Calculated properties

A (100) slab of YAu₂Ga₂ (P4/nmm) (film 8.5 angstroms in thickness) was studied in r²SCAN (remark: doubtful: the cells may differ in a second way, such as a distortion that only some of them made, so their differences needn't come from the stated change), where its work function equals 4.05 eV.

Within GGA-PBEsol, the (110) surface of Pd8Zn2Sb (C2/m) (11.6 Å film) is found to have a work function of 4.69 eV.